Calculated properties

ωB97M-V/SMD//B3LYP-D4 run on oxidation by aqueous ClO⁻ of the Si-Si bond at a (100)-like SiH(OH)-Si edge site of the H-terminated Si10 cage model of silicon, 3 extra explicit H2O, [etchant] = 1 M, multistep oxidation pathway (remark: this method missed its lab check) finished: Gibbs free energy of the reactant complex relative to the separated reactants at 25 °C = 14.3 kJ mol⁻¹, free energy of the Si–O bond-forming transition state TS1 relative to the isolated reactants at 25 °C = 37.3 kJ mol⁻¹, Gibbs free energy of the intermediate (adduct) relative to the separated reactants at 25 °C = 19.8 kJ mol⁻¹, Gibbs energy of the second transition state relative to the separated reactants (Si-O forms, Si-Si breaks and O-Cl breaks, 25 °C) = 37.1 kJ/mol, ΔG of the product complex vs. separated reactants (25 °C) = -464.3 kJ mol⁻¹